{"compound": "interstitial carbon just below the tungsten (100) surface", "system": "1.2 × 10¹⁴ C atoms/cm², most stable position in the 2.15–4.3 Å depth range", "method": "rev-vdW-DF2", "C z-coordinate relative to the top atoms of the clean slab (positive towards vacuum) [Å]": -4.54, "nearest C–W separation [Å]": 1.95, "partial charge on C from Bader analysis [e]": -1.55}